When Bi$_{2}$Te$_{4}$Zn (R3m) is calculated with r2SCAN+rVV10, the formation energy per atom is -0.29 eV atom⁻¹.

When FeMnO$_{3}$ (C2/m) is calculated with r2SCAN+U, the formation energy per atom is -1.80 eV atom⁻¹.

When Au$_{9}$Cd$_{8}$Sr$_{2}$ (R$\bar{3}$m) is calculated with r²SCAN, the formation energy per atom is -0.34 eV atom⁻¹.

When palladium(II) chloride (PdCl$_{2}$) (R$\bar{3}$) is calculated with GGA-PBE, the formation energy per atom is -0.54 eV atom⁻¹. In the lab, PdCl2 (phase not stated) shows a formation enthalpy of -0.6865 eV/atom (298 K).